DFT results

With r2SCAN, we obtain for Zr$_{3}$TiC$_{2}$Sn$_{2}$ in P3m1, #156 (+1.2% uniaxial strain along [11-20]) a unit-cell parameter a of 3.331 Å, a length of lattice vector c of 14.38 Å, a theoretical density of 6.958 g/cm³, a mean nearest-neighbour (NN) spacing of 2.451 Å, a minimum distance from Ti to its nearest neighbors of 2.180 Å and a distance from Ti to its farthest first-shell neighbor of 2.204 Å. With r²SCAN+D3(BJ), we obtain for HfSnSe2Te2 in Cm an electronic DOS in a window of about ±0.2 eV centered on the Fermi energy of 0.195 states/eV per atom, a G$_{Hill}$ of 14.93 GPa, a polycrystalline Young's modulus (Hill) of 37.69 GPa and a Poisson's ratio (Hill) of 0.262. Calculations on CaO in P63/mmc with MS0 yield a strong-absorption onset (α = 10 μm⁻¹) of 4.792 eV, a spectral reflectance at 589 nm of 9.987 %, a 589 nm refractive index of 1.924, an imaginary refractive index (589 nm) of 0.000, a 193 nm refractive index of 2.434 and an imaginary refractive index (193 nm) of 0.621. Experiment gives CaO (cubic, Fm-3m) a refractive index of 1.838 (at 589 nm, 298 K). Calculations on Ca$_{2}$SnO$_{4}$ (calcium orthostannate) in Pbam, #55 (+3% biaxial strain in the (010) plane, other dimensions held) with MS-B86bl yield a theoretical direct gap E$_{g}$,dir of 2.789 eV. Experiment gives unstrained Ca2SnO4 (Pbam) a band gap of 5.05 eV.